First-principles data

| Compound | Symmetry | Method | Volume [Å³/atom] |
|---|---|---|---|
| KPbBr3 | Pnma | DFT-r2SCAN | 33.6 |